{"compound": "rutile (TiO2)", "system": "substitutional Os on the Ti site, charge +3, spin 1/2, about D2h symmetry, nucleus: O with 3 Ti at 1.91 to 1.97 Å, 5.45 Å from the atom with the most spin, mean of 4 alike", "method": "HSE06 hybrid DFT", "isotropic ¹⁷O hyperfine coupling a [MHz]": -1.91, "axial ¹⁷O hyperfine coupling b (A∥ = a + 2b) [MHz]": -0.14, "quadrupole coupling eQVzz/h of ¹⁷O [MHz]": 1.67, "field-gradient asymmetry η": 0.76, "net spin on the atom (in its Voronoi cell) [electrons]": 0.001}
{"compound": "cubic RuAl", "space_group": "Pm-3m", "system": "random substitution of aluminum by tin, 6.1 defects per 100 lattice sites, i.e. 12% of the Al sublattice, static lattice, directionally averaged", "method": "r²SCAN + Kubo-Greenwood on PBEsol geometries", "remark": "the extrapolation to zero broadening is over 20% unsure", "residual resistivity [μΩ cm]": 1.8, "residual resistivity per defect concentration [μΩ cm per % of sites]": 0.29}